DFT results

single gas-phase pair of neutral Al and Bi atoms, spin-polarized (unrestricted), lowest state found by scalar-relativistic CCSD(T) (remark: unlike r2SCAN's) => N↑ − N↓ at 0.5 Å separation 0.00, N↑ − N↓ at 2.2 Å separation 0.00
diamond cubic Si [Fd-3m], Pt on Si's site next to interstitial Na, net spin 1 μB at charge 0 and 0 μB at charge -1 by HISS (remark: the spin is unsure; this method missed its lab check) => acceptor level (0/-1) above Ev 1.08 eV, acceptor level (0/-1) below Ec 0.34 eV